First-principles data

Within r²SCAN, the Mo(i) defect in monoclinic HfO2 [P2_1/c] (net spin 2 μB at charge +2 and 1 μB at charge +1, in a metastable form at charge +1) (remark: the host also self-traps holes; such barriers missed their lab check, and real ones can be far lower) is found to have a classical activation energy for hole capture at charge +1, from the CC diagram of 1.09 eV and a non-radiative hole-capture barrier by Marcus theory, starting from charge state +1 of 1.10 eV.